When Y₆FeTe₂ [P6̄2m] is calculated with r2SCAN with spin–orbit coupling, the magnetic anisotropy constant is -0.088 MJ/m³ and the magnetic anisotropy energy is -0.13 meV per magnetic atom. When NbTcO₄ [I4₁md] is calculated with r2SCAN with spin–orbit coupling, the magnetic anisotropy constant is 2.18 MJ/m³ and the magnetic anisotropy energy is 0.92 meV per magnetic atom.